DFT results

formula; space group; system; method; remark; surface energy σ [J/m^2]
GaGeO6SiTl; I41/a, #88; (100) surface plane; r2SCAN; -; 0.86
BaO6TaV; Pmc21, #26; (103) surface plane; r2SCAN+rVV10; may be polar; 1.00
PtSeY; P4/nmm, #129; (001) surface plane; r2SCAN+rVV10; -; 0.48
CsS5Sn4TeTl3; P21, #4; (100) surface plane; r2SCAN+rVV10; -; 0.19
Ba2O12Si3Te2; Fdd2, #43; (011) surface plane; r2SCAN; perhaps lowered by a distortion; 0.82
rock-salt LuS; Fm-3m, #225; (100) surface plane; r2SCAN; -; 0.65
MnSnO3; Pnma; (010) surface; r2SCAN+U; -; 1.28
CSi2; P43212, #96; (113) surface plane; r2SCAN; may be polar; 1.79
O44Sn23; P2/m, #10; (301) surface plane; r2SCAN; -; 1.18
C3Nb2Tc2; C2/m, #12; (001) surface plane; PBEsol; -; 2.19
LaO2TeY; I4mm, #107; (103) surface plane; r2SCAN; -; 0.73
AlInLi2; Pmma, #51; (100) surface plane; r2SCAN; -; 0.68
Ag2AuTaTe4; P-42m; (110) surface; r2SCAN+rVV10; -; 0.52
La4Al3I6; P-31m; (0001) surface; r2SCAN; -; 0.02
AlB4Mg2O; R-3m, #166; (0001) surface plane; r2SCAN; -; 2.02
Ge2HoPt7; I4/mmm, #139; (116) surface plane; r2SCAN; -; 1.48
GaSeSi3; P-3m1, #164; (01-12) surface plane; r2SCAN+rVV10; may be polar; 1.27
Gd2Ni2O7; Fd-3m, #227; (331) surface plane; r2SCAN; may be polar; 1.26
Ba2Te4Th; Pbam, #55; (010) surface plane; r2SCAN+rVV10; -; 0.52
Ge4La3N11Ti2; P4bm, #100; (111) surface plane; r2SCAN; may be polar; 1.46
Ga4LiMg2; I4/mmm, #139; (105) surface plane; r2SCAN; -; 0.66
Zr5Al3C; P63/mcm; (11-20) surface; r2SCAN; -; 1.85
Al4C2SSe; I-4, #82; (101) surface plane; r2SCAN; may be polar; 1.67
Pb2S5; C2, #5; (100) surface plane; r2SCAN+rVV10; -; 0.18